Simulation summary

gas-phase dissociative electron attachment e⁻ + SbH2(OiPr) → SbH2⁻ + OiPr / PBE0-D3(BJ)//ωB97X-D3(BJ) (remark: not checked against measurements) / minimum energy thermochemically required for the reaction at 0 K 1.31 eV
rutile TiO2 codoped with 1 La_Ti and 1 P_Ti per 8 f.u., stress-free P1 cell, most stable atomic arrangement found, axes from the ideal rutile unit cell (a ≤ b) / r2SCAN+rVV10 (remark: not checked against measurements; the rutile cell is partly reconstructed; undoped rutile TiO2 comes out much too soft; includes local shifts around the defects) / polar displacement parallel to a averaged over titanium sites 0.026 angstrom / average b-axis polar displacement of titanium atoms 0.059 angstrom / mean polar displacement Δ_Ti along c 0.077 angstrom / formal-charge ionic polarization 49.6 μC/cm²
an extra Y atom in amorphous Si3N4, mean over cells' lowest sites / r2SCAN+rVV10 on r2SCAN geometries (remark: not checked against measurements; a learned potential made the glass; the guest binds to a flaw of the glass in some cells; an electronic state is unsure; charge or spin leaves the guest in some cells) / (+1/0) donor level above the valence band 2.27 eV
gas-phase dissociative electron attachment e⁻ + HfEt(NMe2)2 → HfEt(NMe2) + NMe2⁻ / ωB97M-V//ωB97X-D3(BJ) (remark: not checked against measurements; the spin-orbit correction may lower a closed shell slightly too much) / minimum energy thermochemically required for the reaction at 0 K 3.30 eV